Simulation summary

r2SCAN on HSE06 geometries run on tetragonal SrTiO3 (I4/mcm), vacancy of Sr, charge -1, spin 1/2, about C1 symmetry, nucleus: Sr with 12 O at 2.55 to 3.03 Å, 3.03 Å from the atom with the most spin (remark: this charge is never the stable one; some of the distortion may be the host's own) finished: CQ(⁸⁷Sr) = 6.19 MHz, N↑ − N↓ in the atom's Voronoi cell = -0.003 electrons